Simulation summary

gallium nitride GaN, N_Ga, charge -1, spin 1/2, about Cs symmetry, nucleus: Ga with 4 N at 1.85 to 1.97 Å, 3.65 Å from the atom with the most spin, mean of 2 alike by PBEsol on HSE06 geometries (remark: the isotropic part lacks core polarization) => A_iso(⁶⁹Ga) -12.7 MHz, Ga-69 dipolar hyperfine constant A_dip (A∥ = A_iso + 2A_dip) -0.65 MHz